First-principles data

InGaBAl3N6 (space group Cm)
functional: DFT-PBE
remark: doubtful: the cells may differ in a second way, such as a distortion that only some of them made, so their differences needn't come from the stated change
hole mass (harmonic mean over directions): 0.713 m_e

Bi4Sb2Te9 (space group C2/m, #12)
functional: r2SCAN+rVV10
hole mass (harmonic mean over directions): 0.181 m_e

Li3Ga2AlSO5 (space group P1)
functional: PBE+D3(BJ)
hole mass (harmonic mean over directions): 1.074 m_e

Ga4Se3S (space group Cm), sheet, 2 layers
functional: DFT (LDA)
hole mass (harmonic mean over directions): 2.499 m_e

In6AlGaN8 (space group Cm)
functional: LAK
remark: doubtful
hole mass (harmonic mean over directions): 0.726 m_e

2H-WSSe
functional: DFT (LDA)
hole mass (harmonic mean over directions): 0.735 m_e

SnO2 (space group P3_221, #154)
functional: DFT (LDA)
remark: doubtful
hole mass (harmonic mean over directions): 0.870 m_e

LaLuAl2O6 (space group R3, #146)
functional: DFT-PBE
remark: doubtful
hole mass (harmonic mean over directions): 1.633 m_e

NaLiCu2O2 (space group Immm, #71)
functional: DFT-r2SCAN
remark: doubtful
hole mass (harmonic mean over directions): 6.131 m_e

BP (space group P6_3/mmc, #194), nanosheet, number of layers: 2
functional: DFT-PBE
hole mass (harmonic mean over directions): 0.138 m_e

Hf4ZrS10 (space group C2/m, #12)
functional: PBE+D3(BJ)
hole mass (harmonic mean over directions): 0.650 m_e

Y2Sc6AlInN10 (space group Pm, #6)
functional: DFT (LDA)
remark: doubtful: the gap is so narrow that the bands may be inverted
hole mass (harmonic mean over directions): 0.728 m_e

Na2TeO3 (space group P-3, #147)
functional: DFT-PBEsol
hole mass (harmonic mean over directions): 2.879 m_e
elastic constant C11: 85.32 GPa
elastic constant C12: 31.12 GPa
elastic constant C13: 14.11 GPa
elastic constant C33: 59.14 GPa
elastic constant C44: 9.36 GPa

ZrSnGe2O8 (space group C222)
functional: DFT-r2SCAN
hole mass (harmonic mean over directions): 3.363 m_e

Sc2TiSiO7 (space group Cm, #8)
functional: DFT-PBEsol
remark: doubtful
hole mass (harmonic mean over directions): 5.115 m_e

BiBr3 (space group C2/m), sheet, 2 layers
functional: rev-vdW-DF2
remark: doubtful
hole mass (harmonic mean over directions): 4.122 m_e

SnO (space group Pmn2_1, #31), nanosheet, number of layers: 2
functional: rev-vdW-DF2
remark: doubtful
hole mass (harmonic mean over directions): 3.304 m_e

YNiSb (space group F-43m)
functional: r2SCAN+rVV10
hole mass (harmonic mean over directions): 0.232 m_e

3R-MoS2 (space group R3m), sheet, 2 layers
functional: SCAN
hole mass (harmonic mean over directions): 0.940 m_e

LiCaH3 (space group Pm-3m)
functional: DFT-r2SCAN
hole mass (harmonic mean over directions): 0.314 m_e

KTl2Bi3S6 (space group C2/m, #12)
functional: DFT-PBEsol
remark: doubtful: it relaxed to a cell whose proportions differ from the given one's by over 8%
hole mass (harmonic mean over directions): 0.399 m_e
shear modulus (Hill average): 24.40 GPa
Young's modulus (Hill average): 62.14 GPa
highest zone-centre vibration of the computed cell: 241.8 cm⁻¹
energy of mixing from TlBiS2 and KBiS2 in the R-3m structure: -1.593 meV/atom
Poisson's ratio (Hill average): 0.274

WMo3S8 (space group Cm, #8)
functional: PBE+D3(BJ)
hole mass (harmonic mean over directions): 0.670 m_e

HgMg3Zn2S4Se2 (space group Cm, #8)
functional: r2SCAN+D4
hole mass (harmonic mean over directions): 0.543 m_e

Al6P2As3Sb (space group Cm, #8)
functional: DFT-PBE
remark: doubtful
hole mass (harmonic mean over directions): 0.285 m_e